* (101) surface of α-cristobalite SiO₂ with a single-silanol density of 4.9 nm⁻², surface O atom (bonded to H and Si, and to Ta of the adsorbate; level with the adsorbate-free surface's top heavy atom) beside the adsorbed product of the step O-TaCl4* + BEt3 → O-TaEtCl3* + BEt2Cl (earlier: TaCl5 binds at O-H and loses Cl as HCl), adsorbate coverage of 0.61 per nm²: PBEsol ΔSCF on r2SCAN+rVV10 geometries (remark: its lab check passed, but had no case like this; the product may have lower forms) O 1s core ionization energy (relative to the vacuum level of the surface with no adsorbate, calibrated using one experimental peak) 538.98 eV, ΔE_B(O 1s) relative to the substrate line 1.04 eV
* bare alpha-Al₂O₃ (0001), surface O atom (bonded to 2 Al, and to Si of the adsorbate; 0.1 Å above the adsorbate-free surface's top heavy atom; one of 3 alike) beside reacted SiBr4 (split into Br3Si (on Al and O) and Br (on Al)), adsorbate coverage of 0.73 per nm²: r2SCAN ΔSCF on r2SCAN+rVV10 geometries (remark: its lab check passed, but had no case like this; other products may be lower) O 1s core ionization energy (relative to the vacuum level of the surface with no adsorbate, calibrated using one experimental peak) 536.83 eV, ΔE_B(O 1s) relative to the substrate line 1.50 eV, initial-state component of the O 1s binding energy shift with respect to the substrate line 1.46 eV, final-state contribution to the O 1s core-level shift relative to the substrate peak 0.04 eV
* p(2×2) asymmetric-dimer reconstruction of clean Si(100), O atom (bonded to C, and to Si of the surface) of intact adsorbed CF3COOH, adsorbate coverage of 0.85 per nm²: PBEsol ΔSCF on r2SCAN+rVV10 geometries (remark: at best metastable, as a reacted form is lower) O 1s core ionization energy (relative to the vacuum level of the surface with no adsorbate, calibrated using one experimental peak) 536.62 eV
* amorphous SiO₂ on the (2̄01) surface of β-Ga₂O₃, mean line of the regular O atoms inside the amorphous SiO2 in a stack: PBEsol ΔSCF on HSE06 geometries (remark: one small model of the interface; includes this model's interface dipole) core-level O 1s binding energy (from the valence band maximum of β-Ga2O3, calibrated to one measured line) 530.38 eV
* (0001) surface of ruthenium with every fcc hollow occupied by one hydrogen atom, O atom (in C2H2F3O2; bonded to H and C) of reacted CF3COOH (turned into C2H2F3O2 (with H from the slab, on Ru)), adsorbate coverage of 0.99 per nm²: RPBE ΔSCF on r2SCAN+rVV10 geometries (remark: its lab check passed, but had no case like this; other products may be lower) O 1s core-electron binding energy (CEBE) from E_F on a scale anchored to one measured line 533.05 eV
* pristine (001) facet of m-HfO₂, surface O atom (bonded to 4 Hf; 2.8 Å below the adsorbate-free surface's top heavy atom) beside reacted acetic acid (split into C2H3O (on Hf and O) and OH (on Hf)), adsorbate coverage of 0.95 per nm²: HSE06 ΔSCF on r2SCAN+rVV10 geometries (remark: its lab check passed, but had no case like this; the surface is metastable, as it has a lower form; other products may be lower) O 1s core ionization energy (relative to the vacuum level of the surface with no adsorbate, calibrated using one experimental peak) 536.32 eV, ΔE_B(O 1s) relative to the substrate line 0.27 eV
* amorphous InGaZnO4 with 6.9 OH per nm², surface O atom (bonded to H and In, and to Mg of the adsorbate; 0.1 Å above the adsorbate-free surface's top heavy atom) beside the adsorbed product of the step O-Mg(C5H5)* + H2O → O-Mg(OH)* + CpH (earlier: MgCp2 binds at O-H and loses Cp as CpH), coverage 0.86 per nm²: r2SCAN ΔSCF on r2SCAN+rVV10 geometries (remark: its lab check passed, but had no case like this; one small patch, and a learned potential made the glass; the surface is metastable, as it has a lower form; the product may have lower forms) O 1s core ionization energy (relative to the vacuum level of the surface with no adsorbate, calibrated using one experimental peak) 536.22 eV, ΔE_B(O 1s) relative to the substrate line 1.67 eV, initial-state component of the O 1s binding energy shift with respect to the substrate line 0.11 eV, final-state contribution to the O 1s core-level shift relative to the substrate peak 1.56 eV
* clean MgO(100), surface O atom (bonded to 5 Mg; 2.1 Å below the adsorbate-free surface's top heavy atom) beside reacted F2 (split into 2 × F (on Mg)), adsorbate coverage of 0.71 per nm²: HSE06 ΔSCF on r2SCAN+rVV10 geometries (remark: its lab check passed, but had no case like this; other products may be lower) O 1s core ionization energy (relative to the vacuum level of the surface with no adsorbate, calibrated using one experimental peak) 533.33 eV, ΔE_B(O 1s) relative to the substrate line -0.36 eV